Computed values

compound, symmetry, method, result
orthorhombic Rh2Si2U, "Fmmm, no. 69", GGA-PBEsol, magnetic moment 0.00 μB/atom
tetragonal Mo3RuV4, "P4/mmm, no. 123", TPSS, density of states within about 0.2 eV of the Fermi level 0.628 states/eV per atom
HfZrGa2, C2, LDA, density of states within about 0.4 eV of the Fermi level 0.611 states/eV per atom
monoclinic Rb2Sn2SrTe4, "C2/m, no. 12", vdW-DF-C09, calculated band gap 0.66 eV
MgSn3O4, I4mm, rev-vdW-DF2, volume 17.6 Å³/atom
monoclinic MoNi4Ru2Si10W, "C2, no. 5", r²SCAN, volume 14.2 Å³/atom
tetragonal AgGa2LaMg, "I-4m2, no. 119", r2SCAN-L, volume 21.6 Å³/atom
monoclinic I6Se2Sn5, "C2/m, no. 12", r2SCAN+rVV10, density 5.467 g/cm³; mean distance to the nearest neighbour 2.989 Å; lattice constant a 14.21 Å; lattice constant b 4.398 Å; lattice constant c 14.86 Å; β of the conventional cell 98.09 °